Computed values

Q: What does r2SCAN give for the (112) surface plane of tantalum monoarsenide (space group I41md, no. 109)?
A: The specific surface energy is 2.0 J m⁻².

Task: estimate the r2SCAN result for the (11-23) surface plane of Li2Al3SbO8 (space group R-3m, no. 166) (remark: may be polar).
Answer: specific surface energy 1.8 J m⁻²

Task: estimate the r2SCAN+rVV10 result for the (101) surface of CoRhO2(OH)2 (space group Pm) (no spin) (remark: may be polar).
Answer: specific surface energy 1.8 J m⁻²

Q: What does r2SCAN give for the (100) surface plane of cubic rhenium(VI) oxide?
A: The specific surface energy is 0.9 J m⁻².

Task: estimate the r2SCAN result for the (051) surface plane of LaPdGe (space group Imm2, no. 44).
Answer: specific surface energy 1.1 J m⁻²

Q: What does r2SCAN+rVV10 give for the (331) surface plane of Ba2Rh (space group Fm-3m, no. 225)?
A: The specific surface energy is 0.5 J m⁻².

Q: What does PBE give for the (0001) surface plane of KPa4Sb5 (space group R-3m, no. 166)?
A: The specific surface energy is 0.4 J m⁻².

Task: estimate the r2SCAN result for the (01-12) surface plane of Ni4Ga5Sn (space group P3m1, no. 156) (spin polarization neglected).
Answer: specific surface energy 1.2 J m⁻²

Q: What does r2SCAN give for the (110) surface of CaRh2B2 (space group Fddd)?
A: The specific surface energy is 1.6 J m⁻².

Q: What does r2SCAN give for the (013) surface plane of Ru2Si (space group Pnma, no. 62)?
A: The specific surface energy is 2.3 J m⁻².

Q: What does r2SCAN give for the (0001) surface of PdGe2Te2Se2 (space group R-3m)?
A: The specific surface energy is 0.0 J m⁻².

Q: What does r2SCAN+rVV10 give for the (311) surface plane of LiPtInSn (space group F-43m, no. 216)?
A: The specific surface energy is 0.5 J m⁻².